crystal  case  functional  remark  result
GaN:Zn,Mo (12.5 and 4.17 cat%, respectively), layered hexagonal structure with the layers fixed flat  0 GPa, Ga40Zn6Mo2N48 quasirandom supercell, single configuration  LDA  the same calculation in HSE06 missed its lab check  calculated band gap (counting any defect levels) 0.67 eV
NiCl2 (10-14)  reaction Ni* + 2 Cl* + HI(g) → Ni vacancy + NiClI(g) + HCl(g) at a top Ni atom (originally bonded to 5 Cl), periodic surface cell, 1.44 nm² in area  ωB97M-V//r2SCAN+rVV10  r2SCAN+rVV10 missed its lab check on which materials etch  overall ΔE per removed atom 3.29 eV
Al (aluminum)  substitutional iron  PBEsol  it may have changed its form; this method missed its lab check  ΔE^f (hydrostatic, ΔV/V0 = +1.5%) 101 meV; change in defect formation energy at +2% biaxial strain in the (111) plane 143 meV
[Ga(C3H2O4)(OH)(H2O)3] species in an aqueous medium  octahedral, singlet, ligand bound by 2 carboxyl O; ligand, in any protonation state: malonate  B3LYP-D4/C-PCM with no outer waters  -  O–H bond length of the H with the most positive partial charge 0.972 Å; ZPE correction 373.8 kJ/mol; number of atoms coordinated to Ga 6